{"compound": "MoP (molybdenum phosphide)", "space_group": "P-6m2, no. 187", "system": "freestanding 1.68 nm (10-10) film, 12-atomic-layer slab, asymmetrically terminated, topmost layer P, 300 K, J ∥ [0001]", "method": "PBEsol + non-self-consistent spin-orbit coupling on rescaled r²SCAN geometries", "remark": "not checked against measurements", "ballistic electrical conductance per unit width with a rigid -0.2 eV shift of the Fermi level [G₀/nm]": 12.5, "ballistic electrical conductance per unit width with a rigid -0.1 eV shift of the Fermi level [G₀/nm]": 13.1, "ballistic electrical conductance per unit width with a rigid +0.1 eV shift of the Fermi level [G₀/nm]": 11.4, "ballistic electrical conductance per unit width with a rigid +0.2 eV shift of the Fermi level [G₀/nm]": 11.2}
{"compound": "gaseous Ag(tfac)", "system": "tfac: trifluoroacetylacetonato", "method": "ωB97M-V//PBE0-D3(BJ)", "ground-spin-state multiplicity": 1}
{"compound": "the Σ11 (332)[1-10] symmetric tilt grain boundary in CsCl-type RhAl", "method": "r2SCAN", "smallest distance between two Al atoms [Å]": 2.55, "minimum Al–Rh separation [Å]": 2.45, "smallest distance between two Rh atoms [Å]": 2.92}
{"compound": "a-SiO_x with x = 1.5 (simulation cell: Si44O66)", "system": "reaction Si-O + HF → Si-F + H-O of one molecule with one Si-O bond, at one 1.65 Å bond picked for a low product, with the attacked Si bonded to 2 O and 2 Si, and the leaving O to 2 Si at an angle of 153° to the bond", "method": "r²SCAN on r²SCAN+rVV10 geometries", "remark": "the same calculation in r2SCAN+rVV10 missed its lab check on reaction energies; the glass is a bond-switching model", "reaction energy relative to the gas-phase molecule and the pristine glass (negative = exothermic) [eV]": -0.55}
{"compound": "Cl loss from adsorbed Mo(NH3)Cl4 to give Mo(NH3)Cl3* and Cl* on β-Mo2N(001) with Mo/N termination", "method": "RPBE//rev-vdW-DF2", "activation energy from the adsorbed reactant [eV]": 0.50}
{"compound": "a single Cu adatom at a close-packed step, with Ti in every second site of its edge, of Cu(100)", "method": "r²SCAN+rVV10", "remark": "this method missed its lab check on metal adatoms; the added element's arrangement is assumed", "adatom adsorption energy at the lower step edge, referenced to the isolated atom (negative if bound) [eV]": -4.032}
{"compound": "α-gallium(III) nitride", "method": "PBEsol", "minimum principal value of the onsite force-constant tensor Φ_ii of the nitrogen atom [eV/Å²]": 18.3, "on-site force constant of N along the intermediate principal axis [eV/Å²]": 18.5, "on-site force constant of N along the stiffest direction [eV/Å²]": 18.5}
{"compound": "a-InGaZnO4", "system": "O atom (bonded to 1 Ga and 3 Zn; 3.26 Å from the defect) at an O vacancy holding one H (charge -1; as H on metal; the missing O was bonded to 3 In and 1 Zn; nearest metals In at 2.1 Å, Zn at 2.3 Å, In at 2.5 Å, In at 2.8 Å and Ga at 3.0 Å)", "method": "LAK on r²SCAN geometries", "remark": "such values missed their lab check; a learned potential made the glass; it may ionize in a larger cell; metals trap two of the electrons, and in HSE06 such forms are almost never as stable as charge +1; includes a lasting rearrangement of the glass", "¹⁷O quadrupole coupling constant (C_Q) [MHz]": 3.00}
{"compound": "non-crystalline SiO2 with 4.1 surface OH groups per square nanometer", "system": "reaction O-H* + ZnEt2 → O-ZnEt* + C2H6 (ZnEt2 = diethylzinc) at a full inhibitor layer of (dimethylamino)trimethylsilane (bound by SiMe3(NMe2) + H* → SiC3H9* + C2H7N; 2.8 per nm²), less one molecule per cell,, A = 1.45 nm² per cell", "method": "rev-vdW-DF2//r²SCAN+rVV10", "remark": "not checked against measurements; one patch of a glass that a learned potential made; the slab has a lower form", "apparent activation energy relative to the separated reactants [eV]": 0.33, "barrier height measured from the adsorbed state [eV]": 0.96, "adsorbed-product state energy with respect to the isolated reactants [eV]": -1.45, "ΔE_rxn (separated reactants → separated products) [eV]": -1.19}
{"compound": "InAs (space group F-43m) doped with 5.6×10²⁰ cm⁻³ C occupying 3.12% of the In sublattice", "system": "non-SOC calculation, ordered array of charge-neutral dopants, undoped r2SCAN+rVV10 cell parameters", "method": "TASK on r²SCAN geometries", "remark": "not checked against measurements; its carriers are neither clearly free nor bound", "host-core-aligned shift of the valence band maximum (VBM) with doping [eV]": -0.024, "Bloch character retained by the valence band edge [%]": 94, "fraction of the valence band edge state on carbon [%]": 0.3}
{"compound": "dimerized Si(100)-(2×1), θ(H) = 1 ML, one H on every dimer atom", "system": "reaction Si-H* + SiMe3(OMe) → Si-SiMe3* + MeOH (ligand exchange on a hydrogen-ended surface), A = 1.18 nm² per surface cell", "method": "ωB97M-V//r²SCAN+rVV10", "remark": "not checked against measurements", "adsorption energy of the reactant before it reacts (negative values mean binding) [eV]": -0.43, "ΔE_rxn from the separated reactants to the separated products [eV]": 0.64, "energy of the adsorbed products relative to the separated reactants, before desorption [eV]": 0.35, "E_des of the gaseous product [eV]": 0.29}
{"compound": "the gas-phase reaction TiCl3(OiPr) → TiCl3(OH) + propene", "method": "transition-state theory on PBE0-D3(BJ)", "remark": "not checked against measurements", "log10 of the first-order rate coefficient at the high-pressure limit, in s⁻¹, at 200 °C": -8.4, "log10 of the first-order rate coefficient at the high-pressure limit, in s⁻¹, at 300 °C": -4.5, "log10 of the first-order rate coefficient at the high-pressure limit, in s⁻¹, at 400 °C": -1.7}
{"compound": "a-Ga2O3", "system": "O atom (bonded to 3 Ga at 1.81 to 1.97 Å), sample 4, generated by quenching, no defect introduced", "method": "HSE06 on r²SCAN geometries", "remark": "such values missed their lab check; a learned potential made the glass", "¹⁷O quadrupole coupling constant (C_Q) [MHz]": 5.73}
{"compound": "the gas-phase dissociation Mo(C6H6)2 → Mo(C6H6) + C6H6", "method": "r²SCAN-D4//ωB97X-D3(BJ)", "remark": "not checked against measurements", "0 K bond dissociation energy [eV]": 3.53}
{"compound": "PhSH adsorbed on bare Co(0001)", "system": "non-dissociative adsorption, θ = 1.19 nm⁻²", "method": "r²SCAN+rVV10", "remark": "at best metastable, as a reacted form is lower in r2SCAN+rVV10", "surface distortion energy [eV]": 0.25, "ΔE_def of the adsorbate [eV]": 0.98, "interaction energy of the deformed adsorbate and surface [eV]": -3.43, "nonlocal dispersion component of E_ads [eV]": -0.86}
{"compound": "ZrO2, tetragonal, S.G. P42/nmc, 3.12% of cation sites occupied by Ge", "system": "zero stress, one Zr31GeO64 special quasirandom structure (SQS)", "method": "r²SCAN+rVV10", "remark": "not checked against measurements", "average ion-clamped dielectric constant ε_∞": 5.08}
{"compound": "reaction CH2C* + O* → CHC* + OH* on the W(110) surface", "method": "harmonic transition-state theory on rev-vdW-DF2", "remark": "this method missed its lab check on barriers; a lower path, on which other bonds change too, may exist", "log10 of the forward rate constant in s⁻¹ at 200 °C, per site at unit coverages": -2.0, "log10 of the forward rate constant in s⁻¹ at 300 °C, per site at unit coverages": 0.6, "log10 of the forward rate constant in s⁻¹ at 400 °C, per site at unit coverages": 2.5, "log10 of the site-normalized backward rate constant in s⁻¹ at unit coverages, 300 °C": 2.4}
{"compound": "diamond-cubic Ge", "space_group": "Fd-3m", "system": "interstitial C, at the measured lattice, charge +1, C2v symmetry, atom: the defect's C, with 3 Ge as neighbours", "method": "r2SCAN", "largest principal self-force constant with all other atoms frozen [eV/Å²]": 22.5, "on-site force constant along the intermediate principal axis (all other atoms fixed) [eV/Å²]": 21.6, "on-site force constant along the softest direction (all other atoms fixed) [eV/Å²]": 2.51}
{"compound": "diffusion of the Ti self-interstitial along the (101) twin boundary in C54 TiSi2", "system": "a, b, c in order of increasing length", "method": "r2SCAN", "remark": "not checked against measurements; may depend on the cell's width", "energy barrier to migration along [-101] [eV]": 0.97}
{"compound": "NH3* dissociation to NH2* + H* on CH2CHCHCH2/Ru(0001) with 2.0 CH2CHCHCH2 species/nm²", "system": "in-plane cell area 1.02 nm²", "method": "harmonic transition-state theory on rev-vdW-DF2", "remark": "this method missed its lab check on clean surfaces' barriers; any barrier to entering the layer is left out", "log10(reaction probability per collision from the gas) at 300 °C, site blocking by the layer ignored": -3.9}
{"compound": "gas-phase dissociative electron attachment e⁻ + MoCp2Br → MoCp2 + Br⁻", "method": "PBE0-D3(BJ)//ωB97X-D3(BJ)", "remark": "not checked against measurements", "thermodynamic threshold energy at 0 K [eV]": -0.32}
{"compound": "O⁺ fragment ion production via e⁻ + SbOBr → SbBr + O⁺ + 2e⁻ in the gas phase", "method": "CCSD(T)//ωB97X-D3(BJ)", "remark": "not checked against measurements", "thermodynamic threshold energy at 0 K [eV]": 17.99}
{"compound": "cleavage of the TeF–O bond in gas-phase TeOF", "method": "r²SCAN-D4//ωB97X-D3(BJ)", "remark": "not checked against measurements", "0 K bond dissociation energy [eV]": 4.15}
{"compound": "polar orthorhombic (Pca21) HfO2 with Co on 3.12% of the cation sites and compensating vacancies on 1.56% of the O sites", "system": "zero pressure, single Hf31CoO63 SQS realization, uniform (no nucleation or domain walls) switching via Pbcm with through-plane O displacement past the cations", "method": "r2SCAN", "remark": "not checked against measurements", "ferroelectric switching barrier [meV per formula unit]": 171.1, "end-point energy difference of the switching path (final minus initial) at fixed dopant arrangement [meV per formula unit]": 0.0, "spontaneous polarization P_s (half the switched charge along c) [μC/cm²]": 68.0}